{"compound": "Y2C (0001)/Th (111) interface", "method": "r²SCAN+rVV10", "work of separation [J m-2]": 2.10, "shortest film–substrate distance [Å]": 3.72, "contact potential difference Φ(Y2C) − Φ(Th) [eV]": 0.514}
{"compound": "Pt-In-Sn compound Pt4InSn", "space_group": "Amm2, no. 38", "method": "r²SCAN", "calculated bandgap energy [eV]": 0.00}
{"compound": "LaOCl (001)/PrOI (001) interface, fit 2", "method": "r²SCAN+rVV10", "work of separation [J m-2]": 0.174, "shortest film–substrate distance [Å]": 3.55, "interfacial dipole [eV]": 0.130}
{"compound": "yttrium ruthenium silicide (YRu2Si2)", "space_group": "I4/mmm, no. 139", "method": "r²SCAN", "bulk modulus B [GPa]": 160}
{"compound": "Pt (111)/cubic ZrO2 (111) stack, fit 2", "method": "r²SCAN+rVV10 with HSE06 band edges", "remark": "this method failed a lab check: a barrier's change between two metals on one substrate", "electron Schottky barrier [eV]": 2.03, "hole Schottky barrier [eV]": 2.97}
{"compound": "Ba2CdSiF2", "space_group": "P6_3/mmc, no. 194", "method": "r²SCAN+rVV10", "volume per atom [Å³/atom]": 24.6}
{"compound": "Fm-3m TaC(100) on Cmcm TiSi2(010)", "method": "r²SCAN+rVV10", "work of separation [J m-2]": 2.59, "shortest film–substrate distance [Å]": 1.94, "contact potential difference Φ(TaC) − Φ(TiSi2) [eV]": -0.196}
{"compound": "InxGa1−xAs (x = 0.375)/In0.125Al0.8125Ga0.0625As0.8125P0.1875 heterojunction, (001) orientation, at the in-plane lattice constant of In0.25Ga0.75As", "method": "HSE06 with spin–orbit coupling", "conduction band offset E_c(In0.125Al0.8125Ga0.0625As0.8125P0.1875) − E_c(In0.375Ga0.625As) [eV]": 0.534, "valence band offset E_v(In0.375Ga0.625As) − E_v(In0.125Al0.8125Ga0.0625As0.8125P0.1875) [eV]": 0.509, "calculated E_g(In0.375Ga0.625As) [eV]": 0.770, "calculated E_g(In0.125Al0.8125Ga0.0625As0.8125P0.1875) [eV]": 1.81}
{"compound": "ScAl3 (100)/tetragonal GeO2 (100) interface", "method": "r²SCAN+rVV10", "remark": "this method failed a lab check: work of separation", "work of separation [J m-2]": 3.52}
{"compound": "AuSn (10-11)/BeO (10-10) interface", "method": "r²SCAN+rVV10", "remark": "this method failed a lab check: work of separation", "work of separation [J m-2]": 0.547}
{"compound": "Ama2 Sr2SnS4(010) on R-3 MgTiO3(10-14)", "method": "r²SCAN+rVV10", "work of separation [J m-2]": 0.750, "shortest film–substrate distance [Å]": 2.37, "interfacial dipole [eV]": -0.482}
{"compound": "KBr (100)/GaSe (0001) [P6_3/mmc] interface", "method": "r²SCAN+rVV10", "work of separation [J m-2]": 0.202, "shortest film–substrate distance [Å]": 3.74, "interfacial dipole [eV]": -0.199}
{"compound": "Fm-3m NaCl(100) on I4/mmm Bi2O2Se(112), fit 2", "method": "r²SCAN+rVV10", "work of separation [J m-2]": 0.321, "shortest film–substrate distance [Å]": 2.41, "interfacial dipole [eV]": 0.255}
{"compound": "V2GaC (0001)/ZnSiN2 (120) stack", "method": "r²SCAN+rVV10 with HSE06 band edges", "remark": "this method failed a lab check: a barrier's change between two metals on one substrate", "electron Schottky barrier [eV]": 1.98, "hole Schottky barrier [eV]": 2.90}
{"compound": "Al (110)/AgCd2GaS4 (100) interface", "method": "r²SCAN+rVV10", "shortest film–substrate distance [Å]": 2.25, "interfacial dipole [eV]": -0.510}
{"compound": "P63/mcm Sc5Si3(10-10) on Pm-3m BaSnO3(110)", "method": "r²SCAN+rVV10", "remark": "this method failed a lab check: work of separation", "work of separation [J m-2]": 3.60}